Simulation summary

Within DFT (PBE), Au2Ge2Se5 (space group No. 164) is found to have an E_f of -0.05 eV per atom.

When ScS (Fm-3m) is measured, the formation enthalpy is -413 kJ/mol, or -2.14 eV/atom (NaCl type, 298 K). rock-salt ScS was studied in optB88-vdW, where its E_f equals -2.22 eV per atom.

cubic PbHfO3 was studied in DFT (PBEsol), where its E_f equals -2.60 eV per atom.

In the lab, La2Al2O6 (R-3c) shows a formation enthalpy of -3588 kJ/mol (298 K). Within MACE-MPA-0 (machine-learned potential), LaAlO3 (space group No. 156) is found to have an E_f of -2.87 eV per atom.